Computed values

## amorphous oxide with a metal composition of In:Ga:Zn = 3:2:1, O atom (bonded to 2 In and 1 Zn; to 3 In without the defect; 3.32 Å from the defect) at an O vacancy (charge 0; the missing O was bonded to 4 In; nearest metals In at 1.7 Å, In at 2.1 Å, In at 2.1 Å, In at 2.3 Å and Ga at 3.3 Å)
r²SCAN results
remark: not checked against measurements; a learned potential made the glass; with the core hole its sign may differ
initial-state ΔBE(O 1s) vs. the O mean in the defect-free film: -0.10 eV
initial-state chemical shift of the O 1s XPS binding energy from the same atom's defect-free value: 0.30 eV

## In2O3 with an amorphous structure, O atom (of a hydroxyl; neighbours In at 2.11 Å (which has 6 O), In at 2.20 Å (6 O), In at 2.33 Å (6 O); H at 0.974 Å; 0.97 Å from the defect) at interstitial H (charge +1; as a hydroxyl; nearest metals In at 2.5 Å, In at 2.6 Å, In at 2.6 Å, In at 3.0 Å and In at 3.4 Å)
r²SCAN results
remark: not checked against measurements; a learned potential made the glass; without the cell's charged background, about 0.2 eV higher per unit of positive charge; with the core hole its sign may differ
initial-state ΔBE(O 1s) vs. the O mean in the defect-free film: 1.49 eV
initial-state chemical shift of the O 1s XPS binding energy from the same atom's defect-free value: 2.01 eV

## amorphous In-Ga-O with In:Ga = 1:1, O atom (bonded to 2 In and 1 Ga; 2.54 Å from the defect) at interstitial H (charge -1; as H on metal; nearest metals In at 1.8 Å, In at 2.1 Å, Ga at 2.7 Å, In at 3.2 Å and Ga at 3.4 Å)
r²SCAN results
remark: not checked against measurements; a learned potential made the glass; usually not the lowest form at this charge; includes a lasting rearrangement of the glass; without the cell's charged background, about 0.2 eV higher per unit of positive charge; with the core hole its sign may differ
initial-state ΔBE(O 1s) vs. the O mean in the defect-free film: 0.10 eV
initial-state chemical shift of the O 1s XPS binding energy from the same atom's defect-free value: -0.11 eV

## amorphous oxide with a metal composition of In:Ga:Zn = 4:1:1, O atom (bonded to 1 In, 1 Ga and 2 Zn; to 1 In, 1 Ga and 1 Zn without the defect; 3.07 Å from the defect) at interstitial H (charge -1; as a hydroxyl; nearest metals Zn at 2.4 Å, In at 2.6 Å, In at 2.7 Å, In at 3.0 Å and In at 3.3 Å)
r²SCAN results
remark: not checked against measurements; a learned potential made the glass; metals trap two of the electrons, and in HSE06 such forms are almost never as stable as charge +1; includes a lasting rearrangement of the glass; without the cell's charged background, about 0.2 eV higher per unit of positive charge; with the core hole its sign may differ
initial-state ΔBE(O 1s) vs. the O mean in the defect-free film: 0.42 eV
initial-state chemical shift of the O 1s XPS binding energy from the same atom's defect-free value: 0.39 eV

## amorphous oxide with a metal composition of In:Ga:Zn = 2:1:3, O atom (bonded to 2 In and 2 Zn; 3.85 Å from the defect) at an O vacancy (charge 0; the missing O was bonded to 3 In; nearest metals In at 1.9 Å, In at 2.0 Å, In at 2.6 Å, Ga at 2.7 Å and Ga at 3.2 Å)
r²SCAN results
remark: not checked against measurements; a learned potential made the glass; with the core hole its sign may differ
initial-state ΔBE(O 1s) vs. the O mean in the defect-free film: -0.08 eV
initial-state chemical shift of the O 1s XPS binding energy from the same atom's defect-free value: -0.10 eV

## amorphous oxide with a metal composition of In:Ga:Zn = 2:3:1, O atom (bonded to 1 In and 2 Ga; 2.72 Å from the defect) at an O vacancy holding one H (charge -1; as H on metal; the missing O was bonded to 3 In and 1 Ga; nearest metals Ga at 2.0 Å, In at 2.3 Å, In at 2.3 Å, In at 2.4 Å and Ga at 2.8 Å)
r²SCAN results
remark: not checked against measurements; a learned potential made the glass; it may ionize in a larger cell; metals trap two of the electrons, and in HSE06 such forms are almost never as stable as charge +1; includes a lasting rearrangement of the glass; without the cell's charged background, about 0.2 eV higher per unit of positive charge; with the core hole its sign may differ
initial-state ΔBE(O 1s) vs. the O mean in the defect-free film: -0.13 eV
initial-state chemical shift of the O 1s XPS binding energy from the same atom's defect-free value: 0.14 eV

## Ga2O3 with an amorphous structure, O atom (bonded to 3 Ga; 3.46 Å from the defect) (the lower in shift of 2 such) at interstitial H (charge +1; as a hydroxyl; nearest metals Ga at 2.4 Å, Ga at 2.4 Å, Ga at 2.5 Å, Ga at 2.5 Å and Ga at 2.6 Å)
r²SCAN results
remark: not checked against measurements; a learned potential made the glass; without the cell's charged background, about 0.2 eV higher per unit of positive charge; with the core hole its sign may differ
initial-state ΔBE(O 1s) vs. the O mean in the defect-free film: 0.06 eV
initial-state chemical shift of the O 1s XPS binding energy from the same atom's defect-free value: 0.59 eV

## low-density non-crystalline InGaZnO4 (mass density 5.53 g/cm³), O atom (of a hydroxyl; neighbours In at 2.09 Å (which has 5 O), In at 2.18 Å (5 O); H at 0.968 Å; 0.97 Å from the defect) at interstitial H (charge +1; as a hydroxyl; nearest metals In at 2.5 Å, In at 2.6 Å, Ga at 2.9 Å, In at 3.2 Å and In at 3.5 Å)
r²SCAN results
remark: not checked against measurements; a learned potential made the glass; without the cell's charged background, about 0.2 eV higher per unit of positive charge; with the core hole its sign may differ
initial-state ΔBE(O 1s) vs. the O mean in the defect-free film: 0.93 eV
initial-state chemical shift of the O 1s XPS binding energy from the same atom's defect-free value: 1.57 eV

## amorphous oxide with a metal composition of In:Ga:Zn = 10:1:1, O atom (bonded to 4 In; 3.38 Å from the defect) at an O vacancy (charge 0; the missing O was bonded to 3 In and 1 Zn; nearest metals In at 2.1 Å, In at 2.1 Å, Zn at 2.6 Å, In at 2.9 Å and Zn at 3.7 Å)
r²SCAN results
remark: not checked against measurements; a learned potential made the glass; with the core hole its sign may differ
initial-state ΔBE(O 1s) vs. the O mean in the defect-free film: 0.16 eV
initial-state chemical shift of the O 1s XPS binding energy from the same atom's defect-free value: -0.10 eV

## amorphous In-Zn oxide (In:Zn = 1:1), O atom (bonded to 3 In and 1 Zn; 2.58 Å from the defect) at an O vacancy with one H 2.2 Å away (charge -1; as H on metal; the missing O was bonded to 2 In and 1 Zn; the metals nearest to the vacant site are In at 1.6 Å, In at 1.8 Å, Zn at 2.3 Å, In at 3.2 Å and In at 3.3 Å)
r²SCAN results
remark: not checked against measurements; a learned potential made the glass; the structure isn't a minimum in HSE06; it may ionize in a larger cell; metals trap two of the electrons, and in HSE06 such forms are almost never as stable as charge +1; without the cell's charged background, about 0.2 eV higher per unit of positive charge; with the core hole its sign may differ
initial-state ΔBE(O 1s) vs. the O mean in the defect-free film: -0.03 eV
initial-state chemical shift of the O 1s XPS binding energy from the same atom's defect-free value: -0.03 eV

## amorphous In-Zn-O with In:Zn = 1:3, O atom (bonded to 2 In and 2 Zn; 3.91 Å from the defect) at an O vacancy holding one H (charge -1; as H on metal; the missing O was bonded to 1 In and 3 Zn; nearest metals Zn at 1.5 Å, Zn at 1.9 Å, In at 2.2 Å, Zn at 2.7 Å and Zn at 2.9 Å)
r²SCAN results
remark: not checked against measurements; a learned potential made the glass; it may ionize in a larger cell; metals trap two of the electrons, and in HSE06 such forms are almost never as stable as charge +1; without the cell's charged background, about 0.2 eV higher per unit of positive charge; with the core hole its sign may differ
initial-state ΔBE(O 1s) vs. the O mean in the defect-free film: 0.48 eV
initial-state chemical shift of the O 1s XPS binding energy from the same atom's defect-free value: 0.04 eV

## amorphous Ga-Zn-O with Ga:Zn = 1:1, O atom (bonded to 2 Ga and 2 Zn; 3.35 Å from the defect) at an O vacancy holding one H (charge +1; as H on metal; the missing O was bonded to 2 Ga and 1 Zn; nearest metals Ga at 1.6 Å, Ga at 2.0 Å, Zn at 2.5 Å, Zn at 3.1 Å and Zn at 3.3 Å)
r²SCAN results
remark: not checked against measurements; a learned potential made the glass; without the cell's charged background, about 0.2 eV higher per unit of positive charge; with the core hole its sign may differ
initial-state ΔBE(O 1s) vs. the O mean in the defect-free film: -0.29 eV
initial-state chemical shift of the O 1s XPS binding energy from the same atom's defect-free value: -0.09 eV

## amorphous In-Ga oxide (In:Ga = 3:1), O atom (neighbours Ga at 1.89 Å (which has 4 O), Ga at 1.97 Å (4 O), In at 2.23 Å (6 O), In at 2.43 Å (5 O); 3.97 Å from the defect) at an O vacancy (charge +2; the missing O was bonded to 2 In and 2 Ga; nearest metals Ga at 2.0 Å, Ga at 2.1 Å, In at 2.6 Å, In at 2.7 Å and In at 3.6 Å)
r²SCAN results
remark: not checked against measurements; a learned potential made the glass; without the cell's charged background, about 0.2 eV higher per unit of positive charge; with the core hole its sign may differ
initial-state ΔBE(O 1s) vs. the O mean in the defect-free film: 0.99 eV
initial-state chemical shift of the O 1s XPS binding energy from the same atom's defect-free value: 0.60 eV

## amorphous oxide with a metal composition of In:Ga:Zn = 2:1:2, O atom (bonded to 3 In and 1 Ga; 3.11 Å from the defect) at an O vacancy (charge +2; the missing O was bonded to 2 In and 1 Ga; nearest metals Ga at 2.0 Å, In at 2.2 Å, In at 2.5 Å, Ga at 3.3 Å and Zn at 3.6 Å)
r²SCAN results
remark: not checked against measurements; a learned potential made the glass; includes a lasting rearrangement of the glass; without the cell's charged background, about 0.2 eV higher per unit of positive charge; with the core hole its sign may differ
initial-state ΔBE(O 1s) vs. the O mean in the defect-free film: 0.01 eV
initial-state chemical shift of the O 1s XPS binding energy from the same atom's defect-free value: 0.14 eV

## amorphous oxide with a metal composition of In:Ga:Zn = 1:1:4, interstitial H (charge -1)
r²SCAN results
remark: not checked against measurements; a learned potential made the glass; without the cell's charged background, about 0.2 eV higher per unit of positive charge; with the core hole its sign may differ; some sites include a lasting rearrangement of the glass; most sites probably have a lower form
initial-state ΔEB(O 1s) (mean for the defect's O neighbors within 4 Å, referenced to the same atoms in the defect-free cell, averaged over 24 sites): -0.08 eV
initial-state O 1s core-level shift (CLS) in binding energy, averaged over O within a 4 Å radius of the defect versus the same atoms in the pristine host, lowest among 24 defect sites: -0.25 eV
ΔBE(O 1s) (initial state, with defect minus without for the same atoms, mean over O at r ≤ 4 Å from the defect, max over 24 sites): 0.10 eV

## amorphous In-Zn-O with In:Zn = 5:1, O atom (neighbours In at 2.10 Å (which has 5 O), In at 2.12 Å (5 O), In at 2.18 Å (6 O), In at 2.54 Å (6 O)), quenched, defect-free, sample ID 4
r²SCAN results
remark: not checked against measurements; a learned potential made the glass
initial-state ΔBE(O 1s) vs. the O mean in the defect-free film: -0.22 eV

## amorphous oxide with a metal composition of In:Ga:Zn = 2:1:1, O atom (bonded to 3 In and 1 Zn; 3.36 Å from the defect) at interstitial H (charge -1; as H on metal; nearest metals In at 1.8 Å, In at 1.9 Å, Zn at 2.7 Å, Zn at 3.0 Å and In at 3.2 Å)
r²SCAN results
remark: not checked against measurements; a learned potential made the glass; usually not the lowest form at this charge; without the cell's charged background, about 0.2 eV higher per unit of positive charge; with the core hole its sign may differ
initial-state ΔBE(O 1s) vs. the O mean in the defect-free film: -0.53 eV
initial-state chemical shift of the O 1s XPS binding energy from the same atom's defect-free value: 0.38 eV

## amorphous oxide with a metal composition of In:Ga:Zn = 3:1:1, O atom (bonded to 2 In and 1 Zn; 3.60 Å from the defect) at an O vacancy holding one H (charge -1; as H on metal; the missing O was bonded to 2 In, 1 Ga and 1 Zn; nearest metals Zn at 2.0 Å, Ga at 2.1 Å, In at 2.3 Å, In at 2.5 Å and In at 3.2 Å)
r²SCAN results
remark: not checked against measurements; a learned potential made the glass; it may ionize in a larger cell; metals trap two of the electrons, and in HSE06 such forms are almost never as stable as charge +1; without the cell's charged background, about 0.2 eV higher per unit of positive charge; with the core hole its sign may differ
initial-state ΔBE(O 1s) vs. the O mean in the defect-free film: -0.71 eV
initial-state chemical shift of the O 1s XPS binding energy from the same atom's defect-free value: -0.12 eV

## amorphous oxide with a metal composition of In:Ga:Zn = 5:1:6, O atom (bonded to 2 In and 1 Ga; 3.86 Å from the defect) at an O vacancy (charge 0; the missing O was bonded to 2 In and 2 Zn; nearest metals In at 1.7 Å, Zn at 1.7 Å, In at 2.4 Å, Zn at 2.7 Å and Zn at 3.1 Å)
r²SCAN results
remark: not checked against measurements; a learned potential made the glass; with the core hole its sign may differ
initial-state ΔBE(O 1s) vs. the O mean in the defect-free film: 0.05 eV
initial-state chemical shift of the O 1s XPS binding energy from the same atom's defect-free value: -0.04 eV

## amorphous Ga-Zn-O with Ga:Zn = 2:1, O atom (bonded to 2 Ga and 1 Zn; to 3 Ga without the defect; 3.63 Å from the defect) at interstitial H (charge -1; as a hydroxyl; nearest metals Ga at 2.4 Å, Zn at 2.5 Å, Ga at 2.7 Å, Zn at 2.8 Å and Ga at 2.9 Å)
r²SCAN results
remark: not checked against measurements; a learned potential made the glass; metals trap two of the electrons; includes a lasting rearrangement of the glass; without the cell's charged background, about 0.2 eV higher per unit of positive charge; with the core hole its sign may differ
initial-state ΔBE(O 1s) vs. the O mean in the defect-free film: -0.29 eV
initial-state chemical shift of the O 1s XPS binding energy from the same atom's defect-free value: -0.53 eV

## amorphous Ga-Zn-O with Ga:Zn = 1:5, O atom (bonded to 4 Zn; 3.07 Å from the defect) at interstitial H (charge +1; as a hydroxyl; nearest metals Zn at 2.4 Å, Zn at 2.4 Å, Zn at 2.5 Å, Zn at 2.6 Å and Zn at 2.8 Å)
r²SCAN results
remark: not checked against measurements; a learned potential made the glass; includes a lasting rearrangement of the glass; without the cell's charged background, about 0.2 eV higher per unit of positive charge; with the core hole its sign may differ
initial-state ΔBE(O 1s) vs. the O mean in the defect-free film: -0.80 eV
initial-state chemical shift of the O 1s XPS binding energy from the same atom's defect-free value: -0.56 eV

## amorphous In-Ga-Zn oxide (In:Ga:Zn = 1:3:6), O atom (bonded to 1 Ga and 3 Zn; 2.64 Å from the defect) at an O vacancy holding two H (charge +2; as one H on metal and a hydroxyl; the missing O was bonded to 1 Ga and 3 Zn; nearest metals Ga at 1.6 Å, Zn at 2.1 Å, Zn at 2.1 Å, Zn at 2.6 Å and In at 3.4 Å)
r²SCAN results
remark: not checked against measurements; a learned potential made the glass; without the cell's charged background, about 0.2 eV higher per unit of positive charge; with the core hole its sign may differ
initial-state ΔBE(O 1s) vs. the O mean in the defect-free film: 0.77 eV
initial-state chemical shift of the O 1s XPS binding energy from the same atom's defect-free value: 0.47 eV

## amorphous In-Zn-O with In:Zn = 1:5, O atom (bonded to 1 In and 2 Zn; to 1 In and 3 Zn without the defect; 2.99 Å from the defect) at interstitial H (charge -1; as H on metal; nearest metals Zn at 1.6 Å, Zn at 1.6 Å, Zn at 2.6 Å, Zn at 2.7 Å and Zn at 2.9 Å)
r²SCAN results
remark: not checked against measurements; a learned potential made the glass; the structure isn't a minimum in HSE06; usually not the lowest form at this charge; includes a lasting rearrangement of the glass; without the cell's charged background, about 0.2 eV higher per unit of positive charge; with the core hole its sign may differ
initial-state ΔBE(O 1s) vs. the O mean in the defect-free film: -0.41 eV
initial-state chemical shift of the O 1s XPS binding energy from the same atom's defect-free value: -0.14 eV

## amorphous In-Ga-O with In:Ga = 1:5, O atom (bonded to 1 In and 3 Ga; 2.31 Å from the defect) at an O vacancy (charge +2; the missing O was bonded to 1 In and 2 Ga; nearest metals Ga at 2.1 Å, Ga at 2.3 Å, In at 2.4 Å, Ga at 3.1 Å and Ga at 3.2 Å)
r²SCAN results
remark: not checked against measurements; a learned potential made the glass; includes a lasting rearrangement of the glass; without the cell's charged background, about 0.2 eV higher per unit of positive charge; with the core hole its sign may differ
initial-state ΔBE(O 1s) vs. the O mean in the defect-free film: 0.55 eV
initial-state chemical shift of the O 1s XPS binding energy from the same atom's defect-free value: 0.21 eV